{"compound": "Hf(NMe2)4 adsorbed on hydroxylated monoclinic HfO2(-111), with 2.3 terminal OH and 2.3 bridging OH per nm²", "system": "coverage 0.76 per nm², reacted: split into HfC6H18N3 (on Hf and O) and C2H7N (with H from the surface, unbound), 1 Hf-N bond opened", "method": "r²SCAN+rVV10", "remark": "not checked against measurements; other products may be lower", "adsorption energy of the reacted state relative to the gas-phase molecule (negative if exothermic) [eV]": -4.08}
{"compound": "PH3 adsorbed on the Ir(111)(2×2)-O surface with O in fcc hollows at 1/4 ML", "system": "coverage 0.98 per nm², reacted: split into PH (on Ir and O), OH (with O from the surface, unbound) and H (on Ir), 2 P-H bonds opened", "method": "RPBE", "remark": "not checked against measurements; other products may be lower", "adsorption energy of the reacted state relative to the gas-phase molecule (negative if exothermic) [eV]": -2.71}
{"compound": "AlMe2Cl adsorbed on fluorinated bixbyite In2O3(111), with 3.4 bridging F per nm²", "system": "coverage 0.56 per nm², reacted: split into AlC2H6 (on F and O) and Cl (on In), 1 Al-Cl bond opened", "method": "rev-vdW-DF2//r²SCAN+rVV10", "remark": "not checked against measurements; counts from the monomer, though the vapour can be largely dimers; other products may be lower", "adsorption energy of the reacted state relative to the gas-phase molecule (negative if exothermic) [eV]": -2.15}
{"compound": "WCl6 adsorbed at the bare (100) facet of TiN", "system": "coverage 0.86 per nm², reacted: split into WCl4 (on N and Ti) and 2 × Cl (on Ti), 2 W-Cl bonds opened", "method": "r²SCAN+rVV10", "remark": "this method missed its lab check; other products may be lower", "adsorption energy of the reacted state relative to the gas-phase molecule (negative if exothermic) [eV]": -7.00}
{"compound": "MoF6 on an initially clean (010) face of NiSi, orthorhombic Pnma cell, shortest axis b", "system": "coverage 0.89 per nm², reacted: split into MoF4 (on Ni and Si) and 2 × F (on Si), 2 Mo-F bonds opened", "method": "r²SCAN+rVV10", "remark": "not checked against measurements; the thin slab distorts; the surface is metastable, as it has a lower form; other products may be lower", "adsorption energy of the reacted state relative to the gas-phase molecule (negative if exothermic) [eV]": -3.68}
{"compound": "Hf(OMe)4 adsorbed on dried amorphous SiO2, with strained, exposed Si and 1.4 free OH per nm²", "system": "coverage 0.69 per nm², reacted: split into HfC3H9O3 (on O and Si) and CH3O (on Si), 1 Hf-O bond opened", "method": "ωB97M-V//r²SCAN+rVV10", "remark": "the same calculation in r2SCAN+rVV10 missed its lab check; one small patch, and a learned potential made the glass; counts from the monomer, though the vapour can be largely dimers; the surface is metastable, as it has a lower form; other products may be lower", "adsorption energy of the reacted state relative to the gas-phase molecule (negative if exothermic) [eV]": -5.58}
{"compound": "SiMe3Cl adsorbed on Mo(110), with half a layer of O in threefold hollows (2×1)", "system": "coverage 0.89 per nm², reacted: split into SiC3H9 (on O) and Cl (on Mo), 1 Si-Cl bond opened", "method": "rev-vdW-DF2", "remark": "not checked against measurements; other products may be lower", "adsorption energy of the reacted state relative to the gas-phase molecule (negative if exothermic) [eV]": -1.79}
{"compound": "Si2H6/Si(100) adsorption system, bare p(2×2) substrate with buckled dimers", "system": "coverage 0.85 per nm², reacted: split into 2 × SiH3 (on Si), 1 Si-Si bond opened", "method": "r²SCAN+rVV10", "remark": "this method missed its lab check; other products may be lower", "adsorption energy of the reacted state relative to the gas-phase molecule (negative if exothermic) [eV]": -2.58}